DFT results

NV⁻ center in 3C-SiC with 1.1% ¹³C and 0.5% ²⁹Si by our DFT code (PBE, 216 sites) and PyCCE → a_iso(¹³C) at C1 53.0 MHz, number of nuclear memories per center 0.196, T2* (Ramsey) 4.42 µs
NV⁻ in 3C-SiC with back Sn+Sn+Sn at (−2, −2, −2)% strain, 3.9% ¹³C and 0.5% ²⁹Si by VASP (PBE) and PyCCE → a_iso(¹³C) at C1 81.6 MHz, number of nuclear memories per center 0.462, T2* (Ramsey) 2.20 µs
diamond NV⁻ colour centre with germanium in the cap position, strain components of +2%, +1% and 0% and an isotope fraction of 0.57% C-13 by VASP (PBE) and PyCCE → a_iso(¹³C) at C1 92.2 MHz, number of nuclear memories per center 0.168, T2* (Ramsey) 4.12 µs, T2,echo 1.75 ms